Calculated properties

When PbSiGe2 (P3m1, trigonal) (fixed SnSiGe2 cell) is calculated with WC, the theoretical band gap is 0.0 eV.
We ran GGA-PBEsol on wurtzite zinc selenide (P63mc, hexagonal) (+1% isotropic strain within the (0001) plane) and found that its energy relative to the unstrained cell is 1.605 meV/atom and its mean in-plane stress, positive in tension is 1.271 GPa.
When AuNaCl2 (Amm2, orthorhombic) (P = 2 GPa) is calculated with GGA-PBEsol, the lattice constant b is 3.551 Å, the density is 6.060 g/cm³, the mean distance to the nearest neighbour is 2.638 Å, the shortest distance from Na to its first shell of neighbours is 2.677 Å and the change in volume is -7.122 %.
We ran GGA-PBEsol on Hg2B2O5 (P-1) (remark: doubtful: it relaxed to a cell whose proportions differ from the given one's by over 8%) and found that its mean electron effective mass is 0.89 m_e.